Computed values

Crystal	Space group	System	Method	Remark	Result
AlN	F-43m	Bi on N's site at the intrinsic stacking fault on (111), charge 0	PBEsol on rescaled r²SCAN geometries (VASP)	not checked against measurements	segregation energy at the site closest to the fault plane (negative = bound) 0.322 eV; segregation energy at the lowest-energy site near the fault (negative = bound) -0.163 eV
RuCl₄(ads) → RuCl₃(ads) + Cl(ads) on Al-terminated RuAl(100), CH₃CH(CH₂)CH₃-precovered at 2.8 nm⁻²	-	in-plane cell area 1.07 nm²	RPBE//rev-vdW-DF2	the layer rearranges into a higher form than its reference, and a lower one may exist	transition-state energy relative to the adsorbed reactant 0.38 eV
monoclinic ZrO₂	P2₁/c, No. 14	defect pair of a Si-on-Zr substitution and a Si-on-Zr substitution, minimum-energy configuration at every charge state	r²SCAN	not checked against measurements	V_rel (q = 0) -6.6 Å^3; dE_f/dε for biaxial strain in the (001) plane, tension positive, q = 0 390 meV/%; ∂E_form/∂ε for [100] uniaxial loading with free lateral relaxation, tensile strain positive, charge 0 115 meV/%
a free-standing (101) film of 6 cation layers cut from tetragonal (P42/nmc) Hf0.5Zr0.5O2	-	indexed on a 3.6 × 3.6 × 5.2 Å cell, Hf and Zr in alternate planes, bare, doped with 1 Mg for Hf and 1 O vacancy per 45 Å² cell, dopants in the second cation layer	one-shot HSE06 on r²SCAN+rVV10 orbitals and geometries	not checked against measurements; the doped film is only metastable	Mg solution energy with rocksalt MgO as source and monoclinic HfO₂ as sink -0.118 eV per Mg
third intermediate in the aqueous cleavage of the Si-O bond of Si(NH2)(OH)2-OSiH3 (a cluster model of silicon oxynitride) by two HF	-	3 further explicit waters, etchant at 1 mol/L, its parts already together, associative path; at this point: adduct	ωB97M-V/SMD//B3LYP-D4	-	Wiberg bond index of the Si–O bond to the leaving group 0.40; charge of the central Si in Knizia's intrinsic atomic orbital scheme 1.90 e; IAO atomic charge on the departing O atom -0.84 e
diamond (C)	-	Si-vacancy complex, charge 0, spin 1, about D3d symmetry, nucleus: Si with 6 C at 1.98 to 1.99 Å, part of the defect, 1.98 Å from the atom with the most spin	r²SCAN on HSE06 geometries	-	atomic spin population (Voronoi partitioning) 0.022 electrons
amorphous InGaZnO₄ quenched at 270 K/ps	-	mean spectrum of 8 random O atoms, undefected host, quenched structure no. 5, broadening width 1 eV, energies corrected to reproduce the experimental peak in ZnO	LAK with a full core hole on r²SCAN geometries	such values missed their lab check; a learned potential made the glass	O K-edge XANES onset energy at σ = 0.25 Mb 532.01 eV; intensity-weighted mean energy of the O K-edge absorption (528–548 eV) 538.53 eV; location of the 1st of 2 maxima in the O K-edge absorption cross-section 534.8 eV; position of the 2nd of 2 oxygen K-edge absorption peaks 539.7 eV
amorphous InZnO_x (In/Zn = 1/3)	-	O atom (bonded to 3 In and 1 Zn at 2.08 to 2.23 Å), pristine structure from quench run 6	LAK on r²SCAN geometries	such values missed their lab check; a learned potential made the glass	electric quadrupole coupling constant C_Q of the O-17 nucleus -1.83 MHz
α-cristobalite SiO2(101) with 4.9 single silanols per nm²	-	band of the Si-O stretch of OH bonded to Si (mixed with the motion of the slab's own bonds; bend of OH bonded to Si; the higher in wavenumber of 2 such; 2 modes per cell) at the reacting site before the step O-MoCl4* + N2H4 → O-MoCl3(NHNH2)* + HCl (earlier: MoCl5 binds at O-H and loses Cl as HCl), 1.6 nm² cell	r²SCAN+rVV10	not checked against measurements	infrared band strength per cell for out-of-plane polarisation 170 km/mol
fluorinated w-ZnO(101̄0) (11.9 F/nm²)	-	ligand transfer F* + Al(NMe2)3 → NMe2* + AlF(NMe2)2, which hands NMe2 to a top Zn atom (originally bonded to 4 F and 1 O), surface area of 1.34 nm² per cell	r²SCAN+rVV10	the surface is metastable, as it has a lower form	d(N–Zn) of the new bond in the product 1.99 angstrom
diamond-cubic Ge	Fd-3m	Bi on Ge's site next to a vacancy of Ge, in its lowest form at each charge	HSE06	-	V_rel (q = 0) -3.7 Å^3; (dE_f/dε_∥)_min over orientations, (001) biaxial strain, tension positive, q = 0 -13 meV/%; largest (most positive or least negative) strain derivative of the formation energy among defect orientations, (001) biaxial tension, q = 0 39 meV/%; dE_f/dε for uniaxial stress ∥ [110] (ε > 0 in tension, q = 0, min. over orientations) -10 meV/%; dE_f/dε for uniaxial stress ∥ [110] (ε > 0 in tension, q = 0, max. over orientations) 39 meV/%
interstitial Mo in amorphous TiSi₂O₆	-	cell average, taking the minimum-energy configuration from each cell	HSE06 on r²SCAN geometries	not checked against measurements; a learned potential made the glass	charge-state transition level (3+/2+) referenced to the VBM 2.56 eV; charge-state transition level (2+/+) referenced to the VBM 3.28 eV
clean m-WO₃(001) surface with an adsorbed Ir_2 cluster	-	lowest-energy structure found, unreacted with the surface	r²SCAN+rVV10	this method missed its lab check; an atom lies within the surface	energy per atom to break the cluster up completely into isolated adatoms on the surface 0.34 eV; energy cost of splitting off one atom as an isolated adatom 0.68 eV; energy per atom relative to the bulk metal 3.42 eV; E_bind per atom, free-atom reference (positive = stable) 4.16 eV
amorphous InZnO_x (In/Zn = 1/2)	-	In atom (with a share of the trapped electrons; neighbours O at 2.16, 2.20, 2.21 and 2.39 Å; nearest metal Zn at 2.83 Å; 1.82 Å from the defect) at an O vacancy with one H 2.4 Å away (charge -1; as H on metal; the missing O was bonded to 2 In and 2 Zn; the metals nearest to the vacant site are In at 1.8 Å, Zn at 2.2 Å, In at 2.4 Å, Zn at 2.4 Å and Zn at 3.5 Å)	HSE06 on r²SCAN geometries	such values missed their lab check, which had only other elements; a learned potential made the glass; it may ionize in a larger cell; metals trap two of the electrons, and in HSE06 such forms are almost never as stable as charge +1	nuclear quadrupole interaction constant C_Q(¹¹⁵In) 272 MHz; η_Q 0.37
gaseous OCH2CF3	-	name: 2,2,2-trifluoroethoxyl radical	G0W0@ωB97X-D3(BJ)//ωB97X-D3(BJ)	not checked against measurements	ionization energy of occupied level 13, counted from the highest, degenerate levels grouped 17.3 eV; ionization energy of occupied level 14, counted from the highest, degenerate levels grouped 18.1 eV; ionization energy of occupied level 15, counted from the highest, degenerate levels grouped 19.6 eV; ionization energy of occupied level 16, counted from the highest, degenerate levels grouped 20.7 eV; ionization energy of occupied level 17, counted from the highest, degenerate levels grouped 22.7 eV; ionization energy of occupied level 18, counted from the highest, degenerate levels grouped 25.2 eV
rutile TiO₂	-	Ni-on-Ti substitution	r²SCAN	-	number of singly occupied orbitals in the +2 charge state 0.0
hydroxyl-covered monoclinic HfO₂(001) with a bridging OH density of 7.6 × 10¹⁴ cm⁻²	-	F atom (bonded to 2 Hf of the surface) of reacted XeF2 (split into Xe (with no bond to the surface) and 2 × F (on Hf)), adsorbed at a surface density of 0.95 × 10¹⁴ per cm²	r²SCAN ΔSCF on r²SCAN+rVV10 geometries	its lab check passed, but had no case like this; other products may be lower	E_B(F 1s) (adsorbate-free surface E_vac = 0, calibrated to one experimental line) 690.47 eV
solid C10H20ClN2Sb (SMILES CC(C)(C)[N]1C=C[N](C(C)(C)C)[Sb]1[Cl])	-	molecular crystal, space group Pbca, Z = 8	r²SCAN+rVV10//rev-vdW-DF2	the same calculation in rev-vdW-DF2 missed its lab check on differences between like compounds; the crystal's bond lengths may be wrong, to judge by measurements; the molecule's bonding changes as it leaves the crystal	vibrationless sublimation energy Δ_subE at 0 K 117.7 kJ mol⁻¹; latent heat of sublimation at 298 K 112.1 kJ mol⁻¹
a-In–Ga–Zn–O with cation ratio In:Ga:Zn = 3:2:1	-	Ga atom (with a share of the trapped electrons; neighbours O at 1.84, 1.93 and 2.01 Å; nearest metal Zn at 2.39 Å; 1.67 Å from the defect) at an O vacancy with one H 3.5 Å away (charge -1; as H on metal; the missing O was bonded to 1 Ga and 3 Zn; the metals nearest to the vacant site are Zn at 1.5 Å, Ga at 1.7 Å, Zn at 2.0 Å, In at 3.3 Å and Ga at 3.5 Å)	LAK ΔSCF on r²SCAN geometries	not checked against measurements; a learned potential made the glass; metals trap two of the electrons, and in HSE06 such forms are almost never as stable as charge +1; without the cell's charged background, about 0.2 eV higher per unit of positive charge	core-electron binding energy shift ΔCEBE of Ga 2p from the Ga mean in the defect-free film -0.36 eV
rock-salt MgO with 1 Zr for Mg and 2 Li for Mg in 16 formula units	-	lowest arrangement found, stress-free, space group Cm, pseudocubic axes a ≤ b ≤ c, single domain at 0 K and fixed strain	r²SCAN+rVV10 with PBEsol's Born charges and ε∞	not checked against measurements; r2SCAN+rVV10 misses the rise in permittivity seen in real (Be,Mg)O films	effective k value along b over ±1 MV/cm 11.9; b-axis polarisation at 1 MV/cm relative to zero field 0.97 μC/cm2; stored energy density U under an electric field of 1 MV/cm along b 0.48 J/cm³
a shorted capacitor of polar (Pca21) Hf0.5Zr0.5O2 (001) between Ir(111) electrodes	-	8 cation planes thick, ordered alloy, fcc Ir strained to fit the film, abrupt single-domain model, polarization counted from cubic fluorite	TASK on r²SCAN+rVV10 geometries	the same calculation in r2SCAN+rVV10 missed its lab check; the electrode is strained by up to 6.7%; includes any change in the interface's bonding	electron barrier with polarization pointing away from the electrode minus that with it pointing toward the electrode -0.49 eV
ferroelectric LiNbO₃	-	K-on-Li substitution	r²SCAN	-	closest potassium–oxygen distance, charge state +4 2.44 angstrom; off-center distance of the K dopant, charge state +4 0.62 angstrom; closest potassium–oxygen distance, charge state 0 2.30 angstrom; off-center distance of the K dopant, charge state 0 0.50 angstrom
clean W(110) surface after addition of 7.1 H/nm²	-	recoil ejection of W from the surface, 0 K, 0.85 nm² cell, one trajectory: W kicked outward along the normal with 11.34 eV, 10 W-W and 3 W-H bonds to the surface, 1.07 Å below the topmost atom	r²SCAN molecular dynamics	-	net potential-energy increase ΔE_p after 166.67 fs 9.79 eV; net potential-energy increase ΔE_p after 216.58 fs 9.88 eV; net potential-energy increase ΔE_p after 272.83 fs 10.16 eV
w-ZnO with Na at 8.33% of the metal sites and charge-balancing vacancies at 4.17% of the O sites	-	zero pressure, one Zn₄₄Na₄O₄₆ SQS	r²SCAN+rVV10	not checked against measurements	ε_⊥^S (static, E ⊥ c) 8.55; clamped static relative permittivity along the c axis 9.28
monolayer SnS2 on a polar monolayer of CuGaP2Se6	-	√3×√3 on 1×1 cells, rotated by 30°, the polar layer strained to fit, as the polar layer's dipole switches from away from SnS2 to toward it	HSE06-D3(BJ) on r²SCAN+rVV10 geometries	not checked against measurements; probably too large, from the D3 term	energy difference per unit area (final minus initial) -2.79 meV/Å^2
thermal ALD of Co on Co(0001) from Co(iPr-amd)2, then O2, then CH3OH	-	doses: 10 Pa for 2 s then 100 Pa for 10 s then 100 Pa for 10 s, with 5 s purges, iPr-amd: N,N'-diisopropylacetamidinate	a mean-field microkinetic model on rev-vdW-DF2 (worse than guessing on published processes)	this model missed its lab check; may miss an oxide, with no Hubbard U; the precursor already loosens a ligand as it lands; the model has no sink for the precursor's carbon, so any that stays limits growth; saturation is unsure, as dense layers rebuild the surface; self-limited growth	net GPC (Co, 400 °C) 0.39 atoms/nm²
OH⁻-induced splitting of the Si–N bond of the water-solvated silicon nitride cluster SiF₃-N(SiH₃)₂	-	1 additional explicit water molecule(s), etchant 1 mol/L, associative pathway	ωB97M-V/SMD//B3LYP-D4	this method missed its lab check; with so few waters the separated reactants lie too high, so the etchant seems too reactive	ΔE_elec of the reactant complex vs. separated reactants -17.1 kJ mol⁻¹; ΔE_el(separated reactants → intermediate adduct) -175.0 kJ mol⁻¹; E_elec of transition state TS2 (Si–N cleavage with 2-fold H transfer) relative to the sum of the isolated reactant energies -73.9 kJ mol⁻¹; electronic energy of the exit-channel complex relative to the separated-reactant asymptote -187.2 kJ mol⁻¹
hydroxylated bixbyite In2O3(111), with 3.4 bridging OH per nm²	-	reaction O-H* + SiH2Cl2 → O-SiH2Cl* + HCl (first ligand exchange), 1.78 nm² cell	HSE06-D3(BJ)//r²SCAN+rVV10	-	theoretical HOMO–LUMO gap of the thin slab before reaction (including surface states) 2.70 eV; top of the slab's occupied states referenced to vacuum before the step -6.47 eV; lowest unoccupied energy level of the starting slab with respect to vacuum -3.77 eV
InP	F4̄3m, No. 216	ordered alloy formed by replacing 1 out of every 8 P atoms with N, electrically neutral F4̄3m cell of In₈P₇N, tensile test along [111], fully relaxed apart from the imposed strain	r²SCAN	on a coarse k-mesh that may miss the band edges	E_g at the highest stress reached in r2SCAN (highest filled to lowest empty state, 0 if the impurity supplies carriers) 0.00 eV
Al(CH3)2Cl adsorbed on Al/Sc-terminated Al3Sc(111) precovered with 2.5 (MeCp) per nm²	-	2.03 nm² cell	rev-vdW-DF2	this method missed its lab check on clean surfaces; the surface itself rearranges; the layer rearranges into a higher form than its reference, and a lower one may exist; an adsorbed state may be short-lived; may include a further rebuilding of the surface; the clean surface's cell may differ in width	ΔE_ads relative to the clean surface (positive = weaker adsorption) 0.51 eV
zinc-blende BP	F-43m	K on B's site	DD-RSH-CAM	not converged with the cell's size	charge-state transition level (+/0) referenced to the VBM 0.82 eV; charge-state transition level (+/0) under the CBM 1.13 eV; charge-state transition level (0/-) referenced to the VBM 1.14 eV; charge-state transition level (0/-) under the CBM 0.81 eV; charge-state transition level (-/2-) referenced to the VBM 1.65 eV; charge-state transition level (-/2-) under the CBM 0.30 eV
HfSiO4	I41/amd	B on Si's site next to Ti on Hf's site, charge 0, spin 1/2, about Cs symmetry, nucleus: O with 1 Si at 1.62 Å, 1 Hf at 2.09 Å and 1 Ti at 2.26 Å, 2.67 Å from the atom with the most spin, mean of 2 alike	PBEsol on HSE06 geometries	a lower, rearranged state exists	¹⁷O Fermi contact term -3.73 MHz; A_dip(¹⁷O) (A∥ = A_iso + 2A_dip) -6.29 MHz; ¹⁷O quadrupolar coupling constant C_Q 2.65 MHz; atomic spin population (Voronoi partitioning) 0.037 electrons